clean Ru(0001), Cl atom (bonded to Ta) of intact adsorbed TaCl5, θ = 0.99 nm⁻²
functional: r2SCAN on r2SCAN+rVV10 geometries
remark: a charge-transfer final state, so the main line may lie higher
Bader charge of Cl with the core hole (hole charge included): 0.02 e
number of electrons gained by the adsorbate on core-hole formation from Bader analysis, which overestimates the charge transfer: 0.86

gaseous TiEtCl3, name: trichloro(ethyl)titanium
functional: B2GP-PLYP-D3(BJ)//ωB97X-D3(BJ)
remark: not checked against measurements
vertical IE: 9.97 eV
adiabatic ionization energy: 9.16 eV
vertical electron affinity: 1.51 eV
adiabatic EA: 2.04 eV
negative-ion vertical detachment energy: 2.44 eV